DFT results

Formula	Symmetry	Case	Method	Result
WCr2B3	Amm2	-1% biaxial strain in the (001) plane	PBEsol	volume 8.8 Å³/atom
GeSi7C8	P3m1	-	PBE	electron effective mass 0.38 m_e
ThIrPb	P-62m, no. 189	-	PET-OMat-S (machine-learned potential)	elastic constant C44 58.20 GPa; Poisson's ratio (Hill average) 0.320; longitudinal speed of sound in a polycrystal 3.590 km/s; transverse speed of sound in a polycrystal 1.847 km/s; elastic Debye temperature 213.7 K
ScCuOTe	Pmm2, no. 25	+3% equibiaxial strain in (001)	PBE	energy relative to the unstrained cell 18.76 meV/atom; mean in-plane stress, positive in tension 5.121 GPa